Formula, Case, Method, Remark, Result
bare (110) face of tungsten, "reaction WOCl4 → WOCl3* + Cl* at a full inhibitor layer of aniline (bound by aniline → C6H6N* + ½ H2; 2.7 per nm²), less one molecule per cell,, cell footprint 1.48 nm², gas pressure set to 10 Pa", transition-state theory on rev-vdW-DF2//r2SCAN+rVV10, not checked against measurements; an unconfirmed saddle; with estimated vibrations, "log10 k_fwd (k_fwd in s⁻¹, adsorbed reactant) at 400 °C 12.6"
bare Cu(111), "reaction CoCp(CO)2 → Co(C5H5)(CO)* + CO* (CoCp(CO)2 = dicarbonyl(cyclopentadienyl)cobalt) at a full inhibitor layer of butanethiol (bound by BuSH → C4H9S* + ½ H2; 6.1 per nm²), less one molecule per cell,, 1.48 nm² cell, gas at 10 Pa", transition-state theory on rev-vdW-DF2//r2SCAN+rVV10, not checked against measurements; the top may be a constrained point on the way into the layer; with estimated vibrations, "log10 k_fwd (k_fwd in s⁻¹, adsorbed reactant) at 250 °C -4.6"
a-HfO₂ with a surface OH coverage of 6.7 per nm², "reaction [C7H7N]H* + Hf(NMe2)4 → [C7H7N]Hf(NMe2)3* + HNMe2 (Hf(NMe2)4 = tetrakis(dimethylamido)hafnium) at a full inhibitor layer of p-toluidine (bound by toluidine + OH* → C7H8N* + H2O; 4.2 per nm²), cell footprint 1.19 nm², gas pressure set to 10 Pa", transition-state theory on optB88-vdW//r2SCAN+rVV10, "not checked against measurements; from a constrained structure, not a true saddle; one patch of a glass that a learned potential made; with estimated vibrations", "log10 k_fwd (k_fwd in s⁻¹, adsorbed reactant) at 250 °C -38.1"
Si(100)-(2×1) with one Si–NH₂ and one Si–H per dimer and all Si–NH₂ sites along the same edge of the row, "reaction Mo(CO)6 → MoC6O6(NH2)* (in which the surface's Si-N bond parts, with what it took from the surface in brackets), cell footprint 1.18 nm², gas pressure set to 10 Pa", transition-state theory on ωB97M-V//r2SCAN+rVV10, r2SCAN+rVV10 missed its lab check on sticking probabilities; with estimated vibrations, "log10 k_fwd (k_fwd in s⁻¹, adsorbed reactant) at 250 °C -3.8"
bare (0001) face of ruthenium, "reaction [C4H9Si]H* + Ru(EtCp)2 → [C4H9Si]Ru(EtCp)* + EtCpH (Ru(EtCp)2 = bis(ethylcyclopentadienyl)ruthenium) at a full inhibitor layer of butylsilane (bound by SiH3(nBu) → SiC4H10* + H2; 6.3 per nm²), cell footprint 1.57 nm², gas pressure set to 10 Pa", transition-state theory on optB88-vdW//r2SCAN+rVV10, "not checked against measurements; from a constrained structure, not a true saddle; the reference layer relaxed to a lower form; with estimated vibrations", "log10 k_fwd (k_fwd in s⁻¹, adsorbed reactant) at 250 °C -92.4"
a-MoO₃ surface (4.1 OH nm⁻²) representing the native oxide of molybdenum, "reaction [C5H5N]* + Ru(tmm)(CO)3 → [C5H5N]Ru(tmm)(CO)2* + CO (Ru(tmm)(CO)3 = tricarbonyl(trimethylenemethane)ruthenium) at a full inhibitor layer of pyridine (bound by pyridine → C5H4N* + H*; 2.0 per nm²), cell footprint 1.46 nm², gas pressure set to 10 Pa", transition-state theory on rev-vdW-DF2//r2SCAN+rVV10, "not checked against measurements; a structure isn't fully relaxed; from a constrained structure, not a true saddle; one patch of a glass that a learned potential made; with estimated vibrations", "log10 k_fwd (k_fwd in s⁻¹, adsorbed reactant) at 250 °C -8.9"
amorphous SiO2 with 4.1 OH per nm², "reaction O-H* + MoO2Cl2 → O-MoO2Cl* + HCl at a full inhibitor layer of phenylphosphonic acid (bound by PhPO3H2 + OH* → PC6H6O3* + H2O; 3.4 per nm²), 1.45 nm² cell, gas at 10 Pa", transition-state theory on optB88-vdW//r2SCAN+rVV10, "not checked against measurements; a higher saddle may lie on the way; a surface atom is drawn up, over an unknown barrier; an unconfirmed saddle; one patch of a glass that a learned potential made; the slab has a lower form; with estimated vibrations", "log10 k_fwd (k_fwd in s⁻¹, adsorbed reactant) at 400 °C -5.0"
pristine TiN(100), "reaction [C3H7O]* + MoCl5 → Cl* + [C3H7O]MoCl4 at a full inhibitor layer of isopropanol (bound by iPrOH → C3H7O* + ½ H2; 5.0 per nm²), cell footprint 1.78 nm², gas pressure set to 10 Pa", transition-state theory on rev-vdW-DF2//r2SCAN+rVV10, "not checked against measurements; each molecule is taken to wait as the bound ion; from a constrained structure, not a true saddle; the adsorbed precursor is ionized, so this holds only at about one per cell; with estimated vibrations", "log10 k_fwd (k_fwd in s⁻¹, adsorbed reactant) at 400 °C -11.2"
"wz-CoO(0001) with 5.7 bridging OH nm⁻², as a model of the native oxide on cobalt", "reaction RuCpEt(CO)2 → C9H9O2Ru* + H* (by C-H scission; RuCpEt(CO)2 = dicarbonyl(cyclopentadienyl)(ethyl)ruthenium), cell footprint 1.40 nm², gas pressure set to 10 Pa", transition-state theory on HSE06-D3(BJ)//r2SCAN+rVV10, r2SCAN+rVV10 missed its lab check on sticking probabilities; a lower path may exist; with estimated vibrations, "log10 k_fwd (k_fwd in s⁻¹, adsorbed reactant) at 250 °C 0.6"
amorphous Si3N4 with 4.3 NH2 and 4.3 NH per nm², "reaction [C6H5O]* + HfCl4 → Cl* + [C6H5O]HfCl3 at a full inhibitor layer of phenol (bound by phenol → C6H5O* + H*; 1.7 per nm²), less one molecule per cell,, 1.16 nm² cell, gas at 10 Pa", transition-state theory on optB88-vdW//r2SCAN+rVV10, not checked against measurements; an unconfirmed saddle; its edge-sharing tetrahedra may be unusually reactive; one patch of a glass that a learned potential made; the slab has a lower form; with estimated vibrations, "log10 k_fwd (k_fwd in s⁻¹, adsorbed reactant) at 250 °C -7.9"
a-Al₂O₃ with a surface OH coverage of 7.2 per nm², "reaction [C8H11O2Si]* + Mo(CO)6 → [C8H11O2Si]Mo(CO)5* + CO at a full inhibitor layer of trimethoxy(phenyl)silane (bound by SiPh(OMe)3 + H* → SiC8H11O2* + CH4O; 1.8 per nm²), less one molecule per cell,, cell footprint 1.11 nm², gas pressure set to 10 Pa", transition-state theory on rev-vdW-DF2//r2SCAN+rVV10, not checked against measurements; one patch of a glass that a learned potential made; the slab has a lower form; with estimated vibrations, "log10 k_fwd (k_fwd in s⁻¹, adsorbed reactant) at 250 °C -1.3"